PBEsol gives rhombohedral Ca$_{3}$Zn$_{5}$Ru$_{2}$O$_{12}$ [R32] (remark: doubtful: the cell and its end members may not have kept one structure) an energy of mixing from Ca4RuO6 and Zn4RuO6 in the R-3c structure of 9.091 meV/atom.